Computed values

Calculations on orthorhombic SrGa2Ge2 (#62) with r2SCAN meta-GGA yield a reflectivity for light of wavelength 450 nm of 59 %, a reflectivity for light of wavelength 550 nm of 56 %, a reflectivity for light of wavelength 633 nm of 52 % and a reflectivity for light of wavelength 650 nm of 51 %.
Calculations on monoclinic Mg8Ir2In (#12) with r2SCAN meta-GGA yield a reflectivity for light of wavelength 450 nm of 66 %, a reflectivity for light of wavelength 550 nm of 65 %, a reflectivity for light of wavelength 633 nm of 69 % and a reflectivity for light of wavelength 650 nm of 69 %.
With r2SCAN meta-GGA, we obtain for HfNbCAs (P-3m1) a reflectivity for light of wavelength 450 nm of 46 %, a reflectivity for light of wavelength 550 nm of 48 %, a reflectivity for light of wavelength 633 nm of 53 % and a reflectivity for light of wavelength 650 nm of 54 %.
Calculations on hexagonal La3Mg2Ag3 (#193) with r2SCAN meta-GGA yield a reflectivity for light of wavelength 450 nm of 53 %, a reflectivity for light of wavelength 550 nm of 60 %, a reflectivity for light of wavelength 633 nm of 66 % and a reflectivity for light of wavelength 650 nm of 66 %.
With r2SCAN+rVV10, we obtain for tetragonal SrCaSn2As2 (#99) a reflectivity for light of wavelength 450 nm of 34 %, a reflectivity for light of wavelength 550 nm of 43 %, a reflectivity for light of wavelength 633 nm of 46 % and a reflectivity for light of wavelength 650 nm of 45 %.
With r2SCAN meta-GGA, we obtain for CaLa3Ru (Pm-3m) a reflectivity for light of wavelength 450 nm of 47 %, a reflectivity for light of wavelength 550 nm of 51 %, a reflectivity for light of wavelength 633 nm of 48 % and a reflectivity for light of wavelength 650 nm of 49 %.
With r2SCAN meta-GGA, we obtain for rhombohedral Sc4NiIr2Zn (#166) a reflectivity for light of wavelength 450 nm of 32 %, a reflectivity for light of wavelength 550 nm of 37 %, a reflectivity for light of wavelength 633 nm of 45 % and a reflectivity for light of wavelength 650 nm of 47 %.
With r2SCAN meta-GGA, we obtain for tetragonal CaLaPd5Ge2 (#123) a reflectivity for light of wavelength 450 nm of 57 %, a reflectivity for light of wavelength 550 nm of 54 %, a reflectivity for light of wavelength 633 nm of 52 % and a reflectivity for light of wavelength 650 nm of 51 %.
Calculations on ThCr2Si2-type PrNi2As2 (I4/mmm) with r2SCAN meta-GGA yield a reflectivity for light of wavelength 450 nm of 40 %, a reflectivity for light of wavelength 550 nm of 46 %, a reflectivity for light of wavelength 633 nm of 56 % and a reflectivity for light of wavelength 650 nm of 57 %.
With r2SCAN meta-GGA, we obtain for tetragonal Ru2ZnAl3 (#123) a reflectivity for light of wavelength 450 nm of 44 %, a reflectivity for light of wavelength 550 nm of 49 %, a reflectivity for light of wavelength 633 nm of 53 % and a reflectivity for light of wavelength 650 nm of 52 %.
With r2SCAN meta-GGA, we obtain for monoclinic Mg2CuGe (#11) a reflectivity for light of wavelength 450 nm of 58 %, a reflectivity for light of wavelength 550 nm of 57 %, a reflectivity for light of wavelength 633 nm of 55 % and a reflectivity for light of wavelength 650 nm of 54 %.
With r2SCAN meta-GGA, we obtain for FeCo5 (P4/mmm) a reflectivity for light of wavelength 450 nm of 57 %, a reflectivity for light of wavelength 550 nm of 62 %, a reflectivity for light of wavelength 633 nm of 64 % and a reflectivity for light of wavelength 650 nm of 64 %.
With r2SCAN meta-GGA, we obtain for orthorhombic Sc3Cu4Ge2Si2 (#71) a reflectivity for light of wavelength 450 nm of 49 %, a reflectivity for light of wavelength 550 nm of 53 %, a reflectivity for light of wavelength 633 nm of 51 % and a reflectivity for light of wavelength 650 nm of 51 %.
Calculations on cubic MnCoRuGe (#216) with r2SCAN meta-GGA yield a reflectivity for light of wavelength 450 nm of 52 %, a reflectivity for light of wavelength 550 nm of 52 %, a reflectivity for light of wavelength 633 nm of 51 % and a reflectivity for light of wavelength 650 nm of 50 %.
Calculations on tetragonal YRh2Al2 (#129) with r2SCAN meta-GGA yield a reflectivity for light of wavelength 450 nm of 59 %, a reflectivity for light of wavelength 550 nm of 54 %, a reflectivity for light of wavelength 633 nm of 54 % and a reflectivity for light of wavelength 650 nm of 56 %.
With r2SCAN meta-GGA, we obtain for orthorhombic ZrTaRh2 (#38) a reflectivity for light of wavelength 450 nm of 49 %, a reflectivity for light of wavelength 550 nm of 53 %, a reflectivity for light of wavelength 633 nm of 53 % and a reflectivity for light of wavelength 650 nm of 52 %.